monoclinic strontium aluminate
functional: r2SCAN0
remark: without LO-TO splitting
ω_max(Γ): 922 cm⁻¹

bismuth monotelluride (space group P3̄m1), start: r²SCAN
functional: G0W0 from r2SCAN
G0W0 quasiparticle lifetime of electrons 2 eV above the Fermi level: 19.4 fs
G0W0 electron inelastic mean free path at 2 eV: 11.9 nm
inelastic lifetime τ of 2 eV holes in the G0W0 approximation: 24.7 fs
inelastic mean free path (IMFP) of 2 eV holes from G₀W₀: 15.4 nm
G0W0 electron inelastic mean free path at 5 eV: 2.0 nm

RbTaS5 (space group P21/c), (100) surface
functional: DFT (r2SCAN)
surface formation energy: 0.10 J/m²

MnPt₁₂In₃ (space group P4/mmm)
functional: DFT (r2SCAN)
E_f: -0.45 eV/atom

TlLaS₂ (space group R3̄m)
functional: r2SCAN+rVV10
bulk modulus B: 46 GPa

Pr4O4(PO4)Cl (space group Pmn21)
functional: r2SCAN+rVV10
density ρ: 5.67 g cm⁻³
energy above the convex hull of competing phases: 11 meV per atom

K₃TbCl₆ (001) surface (space group P2₁/c)
functional: DFT (r2SCAN)
remark: perhaps lowered by a distortion
surface formation energy: 0.20 J/m²

HfSi₂O₆ (space group C2/c)
functional: TASK
computed direct–fundamental bandgap difference (TASK): 0.12 eV